compound, system, theory, remark, result
the gas-phase reaction AlH2(dmap) → AlH2 + dmap, dmap: 1-dimethylamino-2-propoxide, CCSD(T)//PBE0-D3(BJ), not checked against measurements, reaction enthalpy Δ_rH at T = 298 K 592.7 kJ mol⁻¹
the gas-phase reaction Al(CH3CH(CH2)CH3)2(hfac) → Al(CH3CH(CH2)CH3)2 + hfac, hfac: hexafluoroacetylacetonate, optB88-vdW//PBE0-D3(BJ), not checked against measurements, reaction enthalpy Δ_rH at T = 298 K 567.7 kJ mol⁻¹
gas-phase reaction MoCl6 + H2O → MoCl5(OH) + HCl, -, ωB97M-V//PBE0-D3(BJ), not checked against measurements, reaction enthalpy ΔH_r at T = 298 K -18.0 kJ mol⁻¹; Gibbs free energy of reaction at 298 K and 1 bar -24 kJ mol⁻¹; Gibbs free energy of reaction at 500 K and 1 bar -29 kJ mol⁻¹; Gibbs free energy of reaction at 700 K and 1 bar -34 kJ mol⁻¹
insertion ZrF₄(g) + SiCl₂(g) → Zr(SiCl₂F)F₃(g), -, r2SCAN-D4//ωB97X-D3(BJ), the same calculation in ωB97M-V missed its lab check on transition metals' reaction enthalpies, enthalpy change of the reaction at 298 K -70.6 kJ mol⁻¹
the gas-phase reaction W(OEt)6 + H2O → W(OH)(OEt)5 + EtOH, -, ωB97M-V//PBE0-D3(BJ), not checked against measurements, reaction enthalpy ΔH_r at T = 298 K 17.5 kJ mol⁻¹; Gibbs free energy of reaction at 298 K and 1 bar 7 kJ mol⁻¹; Gibbs free energy of reaction at 500 K and 1 bar -2 kJ mol⁻¹; Gibbs free energy of reaction at 700 K and 1 bar -10 kJ mol⁻¹
the gas-phase protolysis SnCl2 + N2H4 → Sn(NH2NH)Cl + HCl, -, ωB97M-V//ωB97X-D3(BJ), -, enthalpy change of the reaction at 298 K 72.1 kJ mol⁻¹; Gibbs free energy of reaction at 100 °C and 1 bar 78.2 kJ mol⁻¹; Gibbs free energy of reaction at 200 °C and 1 bar 79.7 kJ mol⁻¹; Gibbs free energy of reaction at 300 °C and 1 bar 80.9 kJ mol⁻¹; Gibbs free energy of reaction at 400 °C and 1 bar 82.0 kJ mol⁻¹
gas-phase reaction cyclo[C(CH2CH3)(SiI3)CHCHCHCH] → cyclo[C(CHCH3)CHCHCHCH] + SiHI3, -, ωB97M-V//PBE0-D3(BJ), not checked against measurements, reaction enthalpy Δ_rH at T = 298 K 128.9 kJ mol⁻¹
gas-phase reaction SbH2(vinyl) → SbH + C2H4, -, CCSD(T)//PBE0-D3(BJ), not checked against measurements, reaction enthalpy ΔH_r at T = 298 K 65.7 kJ mol⁻¹
the gas-phase reaction Sc(OEt)3 → Sc(OH)(OEt)2 + C2H4, -, ωB97M-V//PBE0-D3(BJ), not checked against measurements, reaction enthalpy ΔH_r at T = 298 K 58.7 kJ mol⁻¹; Gibbs free energy of reaction at 298 K and 1 bar 11 kJ mol⁻¹; Gibbs free energy of reaction at 500 K and 1 bar -24 kJ mol⁻¹; Gibbs free energy of reaction at 700 K and 1 bar -60 kJ mol⁻¹
exchange reaction SiH₂Cl₂(g) + Al(CH₃)₃(g) → SiH₂ClCH₃(g) + Al(CH₃)₂Cl(g), -, PW6B95-D3(BJ)//ωB97X-D3(BJ), not checked against measurements, enthalpy change of the reaction at 298 K -86.6 kJ mol⁻¹
exchange reaction IrCl₃(g) + Zn(C₂H₅)₂(g) → Ir(C₂H₅)Cl₂(g) + Zn(C₂H₅)Cl(g), -, PBE0-D3(BJ)//ωB97X-D3(BJ), "not checked against measurements; a species has a lower, rearranged form; strong spin-orbit coupling is left out", enthalpy change of the reaction at 298 K -175.3 kJ mol⁻¹
gas-phase reaction BiH2Me → BiH + CH4, -, ωB97M-V//PBE0-D3(BJ), not checked against measurements; spin-orbit coupling is treated only roughly, reaction enthalpy ΔH_r at T = 298 K -30.4 kJ mol⁻¹; Gibbs free energy of reaction at 298 K and 1 bar -62 kJ mol⁻¹; Gibbs free energy of reaction at 500 K and 1 bar -84 kJ mol⁻¹; Gibbs free energy of reaction at 700 K and 1 bar -104 kJ mol⁻¹
gas-phase reaction Si(CH3)3(OCH3) + cyclo[NHSiH2NHSiH2] → Si(CH3)3(cyclo[NSiH2NHSiH2]) + CH3OH, second reactant: a molecular model of a silazane ring of two Si; surface modeled: silicon nitride, PBE0-D3(BJ)//ωB97X-D3(BJ), not checked against measurements; a structure keeps a stray imaginary mode, enthalpy change of the reaction at 298 K 16.7 kJ mol⁻¹
the gas-phase reaction RhCp(C2H4)2 + NH3 → Rh(NH2)(C2H4)2 + CpH, -, r2SCAN-D4//PBE0-D3(BJ), not checked against measurements, reaction enthalpy ΔH_r at T = 298 K 195.7 kJ mol⁻¹
the gas-phase reaction RhHF2 → RhF + HF, -, PBE0-D3(BJ), not checked against measurements; spin-orbit coupling is treated only roughly, reaction enthalpy ΔH_r at T = 298 K 80.6 kJ mol⁻¹; reaction entropy at 298 K and 1 bar 122 J/(mol K)
the gas-phase reaction SiH3N(C(CH3)(NCH(CH3)2))(CH(CH3)2) → SiH3N(C(CH3)(NCH(CH3)2))(CHCH3) + CH3, -, CCSD(T)//PBE0-D3(BJ), not checked against measurements, reaction enthalpy Δ_rH at T = 298 K 320.4 kJ mol⁻¹
gas-phase reaction SiCl3OCH(CH3)2 → SiCl3OCHCH3 + CH3, -, ωB97M-V//PBE0-D3(BJ), not checked against measurements, reaction enthalpy Δ_rH at T = 298 K 374.4 kJ mol⁻¹
the gas-phase oxidative addition Rh(MeCp) + SiH2Cl2 → Rh(SiH2Cl)(MeCp)Cl, -, PBE0-D3(BJ)//ωB97X-D3(BJ), the same calculation in ωB97M-V missed its lab check on transition metals' reaction enthalpies, enthalpy change of the reaction at 298 K -183.2 kJ mol⁻¹
the gas-phase reaction Si(CH3)3(NHSi(CH3)3) + SiH3NHSiH3 → Si(CH3)3(N(SiH3)2) + Si(CH3)3(NH2), second reactant: a molecular model of an imide bridge; surface modeled: silicon nitride, ωB97M-V//ωB97X-D3(BJ), not checked against measurements, enthalpy change of the reaction at 298 K -3.6 kJ mol⁻¹; Gibbs free energy of reaction at 100 °C and 1 bar -3.6 kJ mol⁻¹; Gibbs free energy of reaction at 200 °C and 1 bar -4.4 kJ mol⁻¹; Gibbs free energy of reaction at 300 °C and 1 bar -5.3 kJ mol⁻¹; Gibbs free energy of reaction at 400 °C and 1 bar -6.4 kJ mol⁻¹
bimolecular gas-phase abstraction step SiCl₃ + TaI₅ → SiCl₃I + TaI₄, -, ωB97M-V//ωB97X-D3(BJ), this method missed its lab check on transition metals' reaction enthalpies; strong spin-orbit coupling is left out, enthalpy change of the reaction at 298 K -150.6 kJ mol⁻¹; Gibbs free energy of reaction at 100 °C and 1 bar -154.5 kJ mol⁻¹; Gibbs free energy of reaction at 200 °C and 1 bar -155.6 kJ mol⁻¹; Gibbs free energy of reaction at 300 °C and 1 bar -156.6 kJ mol⁻¹; Gibbs free energy of reaction at 400 °C and 1 bar -157.7 kJ mol⁻¹
gas-phase reaction WOI3 → WOI2 + I, -, CCSD(T)//PBE0-D3(BJ), not checked against measurements, reaction enthalpy Δ_rH at T = 298 K 240.9 kJ mol⁻¹
gas-phase reaction NH3 + cyclo[OSiH2OSiH2OSiH2] → NH2SiH2OSiH2OSiH2OH, second reactant: a molecular model of a siloxane ring of three Si; surface modeled: silica, CCSD(T)//ωB97X-D3(BJ), not checked against measurements, enthalpy change of the reaction at 298 K 23.9 kJ mol⁻¹
gas-phase reaction V(OEt)4 → V(OH)(OEt)3 + C2H4, -, ωB97M(2)//PBE0-D3(BJ), not checked against measurements, reaction enthalpy ΔH_r at T = 298 K 69.9 kJ mol⁻¹
the gas-phase reaction MgF2 + NH3 → MgF(NH2) + HF, -, ωB97M(2)//PBE0-D3(BJ), not checked against measurements, reaction enthalpy ΔH_r at T = 298 K 113.2 kJ mol⁻¹